First-principles data

[r2SCAN+rVV10] clean Ru(0001), reaction Hf(NMe2)4 → C8H23HfN4* + H* (by C-H scission; Hf(NMe2)4 = tetrakis(dimethylamido)hafnium) at a full inhibitor layer of ethanethiol (bound by EtSH → C2H5S* + ½ H2; 6.3 per nm²), less one molecule per cell,, simulation cell cross-section 1.57 nm²: reacting C-H distance at the transition state = 1.99 Å, reacting H-Ru distance at the transition state = 1.72 Å, reacting C-Ru distance at the transition state = 2.89 Å